hybrid DFT (HSE06) predicts that Ga on the Co site in CoRu5MoW (space group Amm2) (substituted fraction x = 1/4) has a ΔE_sub of -1.41 eV.

DFT (PBEsol) predicts that Al on the Fe site (8-fold site) in Fe5Ge3 (space group P6_3/mcm) (substituted fraction x = 1/20) has a ΔE_sub of 0.73 eV.